[DFT (r2SCAN)] Co₈Ni₂₃In (P4/mmm): volume per atom = 11 A^3/atom
[HSE06+D3] LiGe2N3 (Cmc21): volume per atom = 11 A^3/atom